r2SCAN+rVV10 run on BiMg2AlTe2 (space group P3m1) (remark: with spin-orbit coupling) finished: formation energy with respect to competing phases = 52 meV per atom
r2SCAN+U run on Mg4VO5 (space group R-3m) finished: formation energy with respect to competing phases = 0 meV per atom